{"formula": "bare RuAl(110) surface", "case": "I atom (in I3Ti; bonded to Ti, and to Al and 2 Ru of the surface) of reacted TiI4 (split into I3Ti (on Al and Ru) and I (on Al and Ru)), surface coverage 1.00 nm⁻²", "xc": "PBEsol ΔSCF on r2SCAN+rVV10 geometries", "remark": "not checked against measurements; other products may be lower", "core-level I 3d5/2 binding-energy shift (relative to I bonded to Ti in gaseous titanium tetraiodide, after adding the adsorbate-free surface's work function) [eV]": -1.45}
{"formula": "cubic carbon", "sg": "Fd-3m, cubic", "case": "interstitial lithium at a coherent (111) twin boundary, net charge +1 e", "xc": "r2SCAN", "remark": "not checked against measurements", "ΔE_seg, most favourable site in the fault, negative values favouring segregation [eV]": -0.969}
{"formula": "reaction Ru(acac)2(CO)2(g) + 3 AlH3(N(CH3)3)(g) → Ru(s) + 3 AlH2(acac)(g) + 3/2 N(CH3)3(g) + 3/2 HCN(g) + 4 H2(g)", "case": "acac: acetylacetonate", "xc": "r2SCAN+rVV10//rev-vdW-DF2", "remark": "this method missed its lab check, putting depositions too far uphill", "electronic contribution to the reaction energy [eV]": -0.39, "reaction free energy at 200 °C with each gas at 1 bar [eV]": -5.19, "reaction free energy at 300 °C with each gas at 1 bar [eV]": -6.02, "reaction free energy at 400 °C with each gas at 1 bar [eV]": -6.86}
{"formula": "Gd,Si-codoped polar orthorhombic (Pca2_1) HfO₂ with Gd on 12.5% and Si on 6.25% of the cation sites and compensating vacancies on 3.12% of the O sites", "case": "zero external stress, one Hf₂₆Gd₄Si₂O₆₂ SQS supercell, one domain, index 1 for the long axis and 3 for the polar axis, pointing along P relative to fluorite", "xc": "r2SCAN+rVV10", "remark": "not checked against measurements; the polar phase is strongly distorted; functionals disagree widely", "piezoelectric strain constant d33 [pm/V]": -16.7, "d33,f with in-plane substrate clamping, along c [pm/V]": -18.56}
{"formula": "wurtzite Al₀.₇₅Sc₀.₂₅N doped with Ti (12.5% of cation sites), charge-compensated by cation vacancies (4.17% of cation sites)", "case": "σ = 0, single SQS configuration, Al₂₈Sc₁₂Ti₆N₄₈", "xc": "PBEsol", "remark": "the same calculation in r2SCAN+rVV10 missed its lab check; functionals disagree widely", "kt2 (electromechanical coupling) [%]": 42.6}
{"formula": "gas-phase ligand-exchange reaction In(CH₃)₃ + SiCl₄ → In(CH₃)₂Cl + SiCl₃CH₃", "xc": "r2SCAN-D4//ωB97X-D3(BJ)", "remark": "not checked against measurements", "ΔHr(T = 298 K) [kJ mol⁻¹]": -98.3}
{"formula": "the reaction Ta(NH)Br2* → Ta(NH)Br* + Br* on N-terminated ε-TaN(10-11)", "xc": "harmonic transition-state theory on r2SCAN+rVV10//rev-vdW-DF2", "remark": "the same calculation in rev-vdW-DF2 missed its lab check on barriers; the saddle is mainly another motion than the bond's breaking", "log10 of the forward rate constant in s⁻¹ at 200 °C": 6.4, "log10 of the forward rate constant in s⁻¹ at 300 °C": 7.4, "log10 of the forward rate constant in s⁻¹ at 400 °C": 8.1, "base-10 logarithm of the per-site reverse rate constant in s⁻¹ at 300 °C and unit coverages": 5.9}
{"formula": "HfCp2Cl2 adsorbed on Si(100)-(2×1), with one H on each dimer atom", "case": "non-dissociative adsorption, θ = 0.85 nm⁻²", "xc": "ωB97M-V//r2SCAN+rVV10", "remark": "not checked against measurements", "binding energy to the surface (negative if bound) [eV]": -0.74}
{"formula": "P substituting for Al at the (211) twin boundary in θ-CuAl2", "case": "solute coverage of 2.71 nm⁻²", "xc": "r2SCAN", "remark": "may include another fault beside the boundary", "closest P-Cu approach [Å]": 2.28, "closest P-Al approach [Å]": 2.41, "P solute Bader net charge [e]": -1.80, "extra boundary-normal displacement of the grains compared with the clean boundary (positive = expansion) [Å]": 0.04}
{"formula": "amorphous In-Ga-Zn oxide (In:Ga:Zn = 1:1:2)", "case": "Zn atom (bonded to 4 O at 1.92 to 2.01 Å), defect-free, quenched sample 2", "xc": "HSE06 on r2SCAN geometries", "remark": "such values missed their lab check; a learned potential made the glass", "⁶⁷Zn quadrupolar coupling constant C_Q [MHz]": 21.5}
{"formula": "amorphous ZrO2", "case": "reaction Zr-O + NH3 → Zr-NH2 + H-O of one molecule with one Zr-O bond, at one 2.03 Å bond picked for a low transition state, with the attacked Zr bonded to 7 O, and the leaving O to 3 Zr at angles of 106° and 110° to the bond, before the molecule comes", "xc": "r2SCAN+rVV10", "remark": "a learned potential made the glass", "Bader charge on Zr at the site of attack [e]": 2.66, "q_Bader(leaving O) [e]": -1.26}
{"formula": "amorphous InGaZnO₄ quenched at 270 K/ps", "case": "O atom (bonded to 2 In, 1 Ga and 1 Zn; 3.01 Å from the defect) at an O vacancy (charge 0; the missing O was bonded to 1 In, 1 Ga and 2 Zn; nearest metals In at 1.6 Å, Zn at 1.8 Å, Ga at 2.3 Å, Zn at 2.8 Å and Ga at 3.4 Å)", "xc": "LAK on r2SCAN geometries", "remark": "such values missed their lab check; a learned potential made the glass", "¹⁷O quadrupolar coupling constant C_Q [MHz]": 2.62}
{"formula": "pristine molybdenum (110) substrate", "case": "surface Mo atom (bonded to 10 Mo, and to Si of the adsorbate; level with the adsorbate-free surface's top heavy atom; one of 4 alike) beside reacted SiCl2 (split into Si (on Mo) and 2 × Cl (on Mo)), surface coverage 0.89 nm⁻²", "xc": "r2SCAN+rVV10", "remark": "other products may be lower", "min. Mo-Mo bond distance [Å]": 2.64, "longest Mo-Mo bond distance [Å]": 3.30, "r(Mo_surf–Si_ads) [Å]": 2.43}
{"formula": "pristine tungsten (110) substrate", "case": "C atom (bonded to 2 H, C and S) of intact adsorbed EtSH, surface coverage 0.88 nm⁻²", "xc": "r2SCAN ΔSCF on r2SCAN+rVV10 geometries", "remark": "not checked against measurements; at best metastable, as a reacted form is lower", "core-level C 1s binding-energy shift (relative to C bonded to 2 H, C and S in gaseous EtSH, after adding the adsorbate-free surface's work function) [eV]": -1.53, "initial-state part of the C 1s shift (relative to C bonded to 2 H, C and S in gaseous EtSH, after adding the adsorbate-free surface's work function) [eV]": 1.37, "final-state (screening) part of the C 1s shift (relative to C bonded to 2 H, C and S in gaseous EtSH, after adding the adsorbate-free surface's work function) [eV]": -2.90}
{"formula": "near-interface oxygen vacancy in the a-HfO₂/a-In₂O₃ stack with 2 Al substituted for 2 Hf next to the vacancy", "case": "0.0 Å from interface 1 on the amorphous HfO₂ side", "xc": "HSE06", "remark": "one site in one model; one charge is only metastable; this method missed its lab check", "E(+2/+1) − EV, with EV of amorphous In₂O₃ [eV]": 2.15}
{"formula": "surface decomposition of SiBr₃Cl* to SiBr₂Cl* + Br* on the Si termination of tetragonal-phase WSi₂(112)", "xc": "optB88-vdW//rev-vdW-DF2", "remark": "not checked against measurements", "ΔEr (each adsorbed species calculated separately) [eV]": -1.64}
{"formula": "isolated system of one neutral chlorine atom and one neutral iodine atom", "case": "lowest electronic state found, head-on collision, vs. center-of-mass energy", "xc": "scalar-relativistic MP2", "remark": "not checked against measurements", "minimum internuclear distance at a collision energy of 1000 eV [Å]": 0.593}
{"formula": "amorphous In-Ga-Zn oxide (In:Ga:Zn = 2:2:1)", "case": "O atom (bonded to 4 In at 2.11 to 2.39 Å), defect-free, quenched sample 3", "xc": "LAK on r2SCAN geometries", "remark": "such values missed their lab check; a learned potential made the glass", "¹⁷O quadrupolar coupling constant C_Q [MHz]": -2.00}
{"formula": "amorphous oxide with a metal composition of In:Ga:Zn = 2:3:1", "case": "O vacancy holding one H (charge 0; as H on metal; the missing O was bonded to 1 In, 1 Ga and 1 Zn; nearest metals In at 1.9 Å, Zn at 2.1 Å, Ga at 2.3 Å, In at 3.3 Å and In at 3.4 Å)", "xc": "HSE06", "remark": "not checked against measurements; a learned potential made the glass; it may ionize in a larger cell", "energy relative to the average of the two neighboring charge states (positive if this form is never stable) [eV]": 0.46}
{"formula": "dissociative electron attachment to gas-phase W(NH₂) giving NH₂⁻ and W", "xc": "r2SCAN-D4//ωB97X-D3(BJ)", "remark": "not checked against measurements; includes a large, rough spin-orbit shift; a ground state's spin is unsure", "thermochemical onset at 0 K [eV]": 2.78}
{"formula": "non-crystalline Ga-Zn oxide of metal composition Ga:Zn = 5:1", "case": "O atom (bonded to 3 Ga; 3.79 Å from the defect) at an O vacancy holding one H (charge +1; as H on metal; the missing O was bonded to 3 Ga; nearest metals Ga at 1.8 Å, Ga at 2.0 Å, Ga at 2.0 Å, Zn at 3.2 Å and Ga at 3.4 Å)", "xc": "r2SCAN", "remark": "not checked against measurements; a learned potential made the glass; includes a lasting rearrangement of the glass; without the cell's charged background, about 0.2 eV higher per unit of positive charge; with the core hole its sign may differ", "initial-state chemical shift of the O 1s binding energy from its mean in the defect-free film [eV]": 0.31, "initial-state chemical shift of the O 1s XPS binding energy from the same atom's defect-free value [eV]": 0.45}
{"formula": "hydroxylated α-Al2O3(0001), with 15.3 bridging OH per nm²", "case": "reaction O-H* + O-Hf(NEtMe)3* → (O)2Hf(NEtMe)2* + HNEtMe (later ligand exchange; following O-H* + Hf(NEtMe)4 → O-Hf(NEtMe)3* + HNEtMe; the grafted Hf is bonded to one O and two OH of the surface), 1.37 nm² cell", "xc": "r2SCAN+rVV10", "TS distance between the H and N atoms that become bonded [Å]": 1.46, "d(O–H) at the TS (bond cleaved) [Å]": 1.11, "d(Hf–N) at the TS (bond cleaved) [Å]": 2.27, "lower bound on the imaginary vibrational wavenumber of the transition state [1/cm]": 236}
{"formula": "nitrogen vacancy point defect sitting on the 180° wall between polar domains, wall plane (10-10), in GaN with the wurtzite (B4) structure", "case": "IDB* boundary (zigzag), defect carrying charge +3, sheet density of one defect per 99 Å², wall translated with a flat profile", "xc": "r2SCAN+rVV10", "remark": "not checked against measurements", "domain-wall motion barrier without the defect, for the same wall area [eV]": 3.439}
{"formula": "H-covered Si(001)-2×1, with its top layer of Ge", "case": "reaction H* + H* → H2(g) (recombinative desorption) at neighbouring atoms of two dimers in one row (Ge-H and Ge-H), in-plane supercell area 2.36 nm²", "xc": "RPBE//r2SCAN+rVV10", "remark": "r2SCAN+rVV10 missed its lab check on barriers", "activation barrier [eV]": 1.41, "reverse activation energy from the adsorbed products [eV]": 0.00, "overall activation energy, largest rise from any state to a later one, with desorption included [eV]": 1.41}